Simulation summary

| Crystal | Space group | System | Theory | Remark | Electron work function [eV] |
|---|---|---|---|---|---|
| NiPt2Ru3 (11-20) surface | P3m1 | 6.8-Å-thick slab | hybrid DFT (HSE06) | - | 4.75 |
| Cu2Nb (100) surface | I4/mmm | 5.4-Å-thick slab | r2SCAN+SOC | - | 4.31 |
| YCoRuGe2 | I-4m2 | (100) surface, 10.1 Å film | hybrid DFT (HSE06) | - | 4.44 |
| Zn2Cu7 (10-10) surface | P-62m | 18.0-Å-thick slab | DFT-PBEsol | - | 4.81 |
| Zr3Cu4Al2 | C2/m | (100) surface, 8.7 Å film | DFT-PBEsol | - | 4.00 |
| InAuHf (110) surface | I4/mmm | 9.5-Å-thick slab | DFT (r2SCAN) | - | 4.41 |
| Mo4VTa5 (101) surface | P4/mmm | 9.4-Å-thick slab | DFT (r2SCAN) | - | 3.81 |
| Ni2GaGe2 | Pmmn | (100) surface, 8.0 Å film | hybrid DFT (HSE06) | doubtful | 4.65 |
| Pt4Ta3 (110) surface | I4/mmm | 9.5-Å-thick slab | r2SCAN+SOC | - | 4.87 |
| AlCoLa (010) surface | C2/m | 8.9-Å-thick slab | r2SCAN-L | - | 3.40 |
| Cu8Ni (001) surface | I4/mmm | 5.3-Å-thick slab | hybrid DFT (HSE06) | - | 4.46 |
| CoNiCu4 | P3m1 | (11-20) surface, 6.2 Å film | DFT-PBEsol | - | 4.53 |
| BiScSe (110) surface | P4/nmm | 5.4-Å-thick slab | DFT (r2SCAN) | - | 3.41 |
| Ni4ZnO5 | - | (001) film, about 7 Å thick ({110} on the underlying cubic axes) | DFT (r2SCAN) | not the ground state; doubtful | 4.13 |
| Al2CuAg2 (0001) surface | R-3m | 10.7-Å-thick slab | DFT (LDA) | doubtful | 5.01 |
| AgAuMg2 | - | (110) film, ~9 Å thick | DFT-PBEsol | - | 4.06 |